Computed values

t-zirconia, (101) surface, film thickness 5.9 Å; PBEsol; surface energy γ 1.12 J/m2; vs experimental value: ZrO2 (tetragonal, P42/nmc): mean surface energy 0.9 J/m² (nanostructure, surface enthalpy, nanocrystalline samples, area from XRD crystallite size, oxide melt solution calorimetry)
alpha-cristobalite silica, (001) surface, film thickness 5.3 Å; PBEsol; surface energy γ 2.06 J/m2; vs experimental value: SiO2 (amorphous): mean surface energy 0.26 J/m² (296 K, total surface energy, anhydrous, heat of solution)
CdHgSSe (R3m), (11-20) surface, film thickness 4.2 Å; PBEsol; surface energy γ 0.23 J/m2
InGaAlAs<sub>3</sub> (P6<sub>3</sub>mc), (10-10) surface, film thickness 3.5 Å; MACE-MPA-0 (machine-learned potential); surface energy γ 0.45 J/m2